DFT results

Formula; Symmetry; System; Functional; Result
cubic diamond (C); -; substitutional beryllium dopant paired with a monovacancy, charge -1, spin 1/2, about Cs symmetry, nucleus: C with 3 C at 1.50 to 1.51 Å, with the most spin; PBEsol on HSE06 geometries; "isotropic ¹³C hyperfine coupling constant 176 MHz; b(¹³C) (where A∥ = a + 2b) 48.4 MHz; net unpaired spin inside the atomic Voronoi polyhedron 0.448 electrons"
4H-SiC; P63mc; boron-for-silicon substitution paired with a chlorine-for-carbon substitution, 4H polytype, charge -1, spin 1/2, on the hexagonal site of C and the quasi-cubic site of Si, about C1 symmetry, nucleus: C with 4 Si at 1.83 to 1.89 Å, 1.83 Å from the atom with the most spin; HSE; "isotropic ¹³C hyperfine coupling constant 32.8 MHz; b(¹³C) (where A∥ = a + 2b) 1.98 MHz; net unpaired spin inside the atomic Voronoi polyhedron 0.032 electrons; net s-electron spin within the atom's projector augmented-wave sphere 0.004 electrons; spin-up minus spin-down p occupation in the atom's PAW sphere 0.005 electrons"